Formula; Symmetry; Case; Method; Remark; Result
silicon at the asymmetric Σ9 (111)/(-1-15)[1-10] tilt boundary in face-centered cubic copper; -; 1 solute atom per 1.00 nm²; r2SCAN; not checked against measurements; free surface segregation energy E_seg (bulk Cu substitutional reference, as-cleaved solute site, exothermic negative) -0.36 eV
zinc-blende SiGe; F-43m; C on Si's site next to a vacancy of Si, an ordered alloy, charge -1, Cs symmetry; RPBE at r2SCAN's lattice; "the ground state's spin is unsure; the cell may be too small"; average C–Ge bond length (4 bonds of the defect C, 64-site supercell, single k-point) 2.102 Å
MgO; -; Au_Mg defect, charge 0, spin 1/2, about D4h symmetry, nucleus: Au with 6 O at 2.19 to 2.37 Å, part of the defect and with the most spin; HSE06; "transition-metal guests' couplings missed their lab check; the orbital term is left out, and may be large"; "¹⁹⁷Au principal hyperfine coupling constant of smallest magnitude -167 MHz; middle-magnitude ¹⁹⁷Au hyperfine A-tensor eigenvalue -167 MHz; A(¹⁹⁷Au) principal value (largest in magnitude) -242 MHz; core-polarization contribution to the isotropic ¹⁹⁷Au hyperfine coupling -99.8 MHz"
B adatom overlayer on Ir(100); -; supercell area of 1.19 nm²; RPBE//rev-vdW-DF2; "the surface itself rearranges; lies above a mixture of thinner and denser layers in rev-vdW-DF2"; mean formation energy per adsorbate at 13.4 per nm², against BH3(g) and H2(g) -1.60 eV
the reaction RuF5* → RuF4* + F* on Ru(0001) precovered with 13.8 Al per nm²; -; 1.02 nm² cell; RPBE//rev-vdW-DF2; "an adsorbed state may be short-lived; it may split as it lands; further bonds break past the saddle"; E_TS − E_IS, with the adsorbed reactant as initial state 0.02 eV
the aqueous cleavage of the Si-O bond of Si(CH3)2-O in the ring Si(CH3)2O(SiH2O)3 (a cluster model of a low-k organosilicate) by HF2⁻; -; 3 further explicit waters, etchant at 1 mol/L, associative path; r2SCAN-D4/SMD//B3LYP-D4; "this method missed its lab check; the change with temperature is unreliable"; log₁₀(k_TST/s⁻¹) per bond (80 °C, [etchant] = 1 M) 1.1
the aqueous cleavage of the B-O bond of BF2-OSi(OH)3 (a cluster model of borosilicate glass) by H3PO4 with H3O⁺; -; 3 further explicit waters, etchant at 1 mol/L, its parts already together, associative path; ωB97M-V/SMD//B3LYP-D4; this method missed its lab check; "gas-phase electronic contribution to ΔG‡ at 25 °C 22.5 kJ mol⁻¹; continuum solvation contribution to ΔG‡ at 25 °C 45.7 kJ mol⁻¹; ZPE part of the Gibbs barrier (25 °C) -11.7 kJ mol⁻¹; thermal contribution to the activation enthalpy (excluding zero-point energy) at 25 °C 3.6 kJ mol⁻¹; −TΔ‡S (25 °C) -8.6 kJ mol⁻¹"
cubic Y2O3; Ia-3; Ge_Y-Si_Y complex, defect charge 0, 6-fold Y site (Y–O 2.25–2.33 Å) and 6-fold Y site (Y–O 2.28 Å); r2SCAN; such values missed their lab check; "initial-state O 1s ΔBE referenced to the defect-free host (1 atom, distance to defect center 3.6 Å, algebraic minimum over 2 nonequivalent sites at that distance) -0.60 eV; initial-state chemical shift of the oxygen 1s binding energy, referenced to the perfect lattice, for the atom with the higher value of 2 distinct kinds lying 3.6 Å from the centre of the defect 0.76 eV; initial-state O 1s BE shift vs. pristine bulk (one atom, 3.8 Å from defect center) 0.39 eV; initial-state O 1s BE shift vs. pristine bulk (one atom, 4.4 Å from defect center) -0.74 eV"
S-for-anion substituted Pca21 ZrO2, 3.12% of the anion sites; -; unclamped Zr32O62S2 supercell, homogeneous polarization inversion that interconverts the polar and nonpolar layers; r2SCAN+rVV10; "this method missed its lab check; real films switch at far lower fields"; "ideal coercive field from the steepest point of the switching energy profile, forward 12.1 MV/cm; intrinsic coercive field from the maximum slope of the switching path, backward 7.9 MV/cm"
amorphous In-Ga-Zn oxide (In:Ga:Zn = 1:3:6); -; "Zn atom (bonded to 4 O; 3.61 Å from the defect) at an O vacancy holding one H (charge +1; as H on metal; the missing O was bonded to 1 Ga and 3 Zn; nearest metals Zn at 1.6 Å, Ga at 2.3 Å, Zn at 2.5 Å, Ga at 3.0 Å and Zn at 3.2 Å)"; LAK on r2SCAN geometries; "such values missed their lab check; a learned potential made the glass; the sign means little, as η is near 1"; ⁶⁷Zn quadrupolar coupling constant C_Q 15.1 MHz
isolated Ga adatom on the bare AlN(10-10) surface; -; -; transition-state theory on HSE06//r2SCAN+rVV10 with r2SCAN+rVV10's prefactor; the same calculation in r2SCAN+rVV10 missed its lab check on barriers; "rate constant k_hop(25 °C) per path, easiest direction 1.6e+08 s⁻¹; rate constant k_hop(100 °C) per path, easiest direction 1.1e+09 s⁻¹; rate constant k_hop(250 °C) per path, easiest direction 9.4e+09 s⁻¹; rate constant k_hop(400 °C) per path, easiest direction 3.1e+10 s⁻¹"
(0001)-oriented α-Al2O3 with a hydroxylated surface (15.3 bridging OH sites/nm²); -; "band of the O-H stretch of hydrogen-bonded OH bonded to two Al (the lower in wavenumber of 2 such; one mode per cell) at the reacting site before the step O-H* + O-HfCl3* → (O)2HfCl2* + HCl (earlier: HfCl4 binds at O-H and loses Cl as HCl), 1.4 nm² surface cell"; rev-vdW-DF2; such values missed their lab check in r2SCAN+rVV10; harmonic wavenumber 3447 cm^-1
an O vacancy with added N near the interface of amorphous HfO2 on amorphous InGaZn4O7; -; 1.0 Å into the amorphous HfO2 from interface 1; r2SCAN; "one site in one model; shallow levels aren't counted; includes a wider rearrangement of the stack; a more oxidized form may be more stable"; energetically favored charge state with the Fermi level at the top of the valence band of amorphous InGaZn4O7 5 e
anatase TiO2; I41/amd; Bi_Ti defect, M_tot = 0 μ_B at q = +1, M_tot = 1 μ_B at q = 0; HSE06; "one charge is never the lowest (negative U); such values missed their lab check"; "relaxation energy in charge state +1, from the equilibrium geometry of charge state 0 1.04 eV; S_HR in charge state +1, from the geometry of charge state 0 16; effective phonon energy at charge +1, +1/0 configuration coordinate 59 meV; relaxation energy in charge state 0, from the equilibrium geometry of charge state +1 0.99 eV; S_HR in charge state 0, from the geometry of charge state +1 16; effective phonon energy at charge 0, +1/0 configuration coordinate 54 meV"
near-interface Ga vacancy with 3 added H in an amorphous SiO2/amorphous InGaZnO4 stack; -; within non-crystalline InGaZnO4, 2.6 Å from interface no. 1; HISS; "one site in one model; the passivant doesn't stay bonded at the defect; includes a wider rearrangement of the stack; an unsure charge correction; the same calculation in HSE06 missed its lab check"; E(+5/+2) − E_V, with E_V of amorphous InGaZnO4 1.20 eV
Si vacancy near the SiO2/Si(111) interface; -; d = 4.0 Å into Si from interface 1, 4 bonded Si neighbours; HSE06; "one site in one model; a nearby site is lower; a lower state of another sort isn't counted; this method missed its lab check"; "disproportionation energy U_eff for 2 D^q → D^(q+1) + D^(q−1), q = +1 0.16 eV; disproportionation energy U_eff for 2 D^q → D^(q+1) + D^(q−1), q = 0 0.99 eV; disproportionation energy U_eff for 2 D^q → D^(q+1) + D^(q−1), q = -1 0.31 eV"
hydroxylated monoclinic HfO2(-111), with 2.3 terminal OH and 2.3 bridging OH per nm²; -; "band of the O-H stretch of hydrogen-bonded OH bonded to two Hf (the higher in wavenumber of 2 such; one mode per cell) at the reacting site after the step O-H* + MoF6 → O-MoF5* + HF, 1.3 nm² cell"; r2SCAN+rVV10; "not checked against measurements; other bonds also changed, which the equation doesn't show; the product may have lower forms"; infrared intensity per cell for polarization perpendicular to the surface 68 km/mol
one O2 molecule on free-standing monolayer 1H-MoS2 with a vacancy of one Mo and three of its S neighbours (cut from the upper face); -; weakly bound on the upper side, at its physisorption minimum; rev-vdW-DF2 on r2SCAN+rVV10 geometries; "the defect has reconstructed, with an atom moved to another site; the molecule can also react with the sheet"; total spin magnetic moment 2 μ_B
surface step Co(CO)3(NO)(ads) → Co(CO)3(ads) + NO(ads) on Co/Si-terminated CoSi(100) with a preadsorbed CH3 coverage of 5.1 nm⁻²; -; supercell area of 1.17 nm²; harmonic transition-state theory on r2SCAN+rVV10//rev-vdW-DF2; "the same calculation in rev-vdW-DF2 missed its lab check on clean surfaces' barriers; the barrier may be too high, as the path starts above the reactants' lowest state; the saddle has no imaginary mode on a rigid slab; the surface itself rearranges; the layer rearranges into a higher form than its reference, and a lower one may exist; any barrier to entering the layer is left out; the slab's lower magnetic state isn't used; may be too fast, as any rise to the separated fragments isn't counted; further bonds break past the saddle"; log10 of the unblocked reaction probability per gas-surface encounter at 300 °C (no blocking by the layer) 0.0
GaN; -; S_N-V_N complex, M_tot = 1 μ_B at q = +1, M_tot = 0 μ_B at q = 0; r2SCAN; such barriers missed their lab check, and real ones can be far lower; "classical electron capture barrier at charge +1 from the configuration coordinate diagram 0.02 eV; nonradiative electron capture barrier in the Marcus approximation, charge state +1 before capture 0.02 eV; classical hole capture barrier at charge 0 from the configuration coordinate diagram 0.85 eV; Marcus activation energy for hole capture by the defect in charge state 0 0.65 eV"
HfN; Fm-3m; vacancy-mediated vanadium diffusion, at a Hf lattice site with a paired Hf vacancy, rich limits bounded by the pure elements or by spontaneously forming vacancies, no competing compounds included; r2SCAN; "this method missed its lab check; diffusion in real samples may be far faster"; "activation energy of diffusion with equilibrium vacancies, Hf-rich 4.89 eV; activation energy of diffusion with equilibrium vacancies, N-rich 4.01 eV"
Si_Mg-doped MgZnO2 (Pmc21) at 12.5% site fraction, 2.6×10²¹ Si/cm³; -; periodically doped ordered alloy, neutral impurities, r2SCAN cell parameters from before doping, excluding SOC; LAK on r2SCAN geometries; the same calculation in HSE06 missed its lab check; "electron Drude effective mass 0.866 m_e; bare plasma energy 2.90 eV"
thermal ALD of Co on Co(0001) from Co(tmeda)Cl2, then Zn(C2H5)2; -; doses: 10 Pa for 2 s then 100 Pa for 10 s, with 5 s purges, tmeda: tetramethylethylenediamine; a mean-field microkinetic model on rev-vdW-DF2 (worse than guessing on published processes); "this model missed its lab check; the model has no sink for the precursor's carbon, so any that stays limits growth; saturation is unsure, as dense layers rebuild the surface; no growth of Co, with solid C favoured; that may be false, as this functional puts deposition too far uphill"; "net Co growth per cycle at 200 °C 0.00 atoms/nm²; net Co growth per cycle at 300 °C 0.00 atoms/nm²; net Co growth per cycle at 400 °C 0.00 atoms/nm²"
AbbA–CaaC–AbbA–BccB-stacked 4L InSe; -; registry given bottom first, anions in caps; optB86b-vdW; "not checked against measurements; sensitive to the choice of valence shells"; layer-layer binding energy per vdW interface 18.83 meV Å⁻²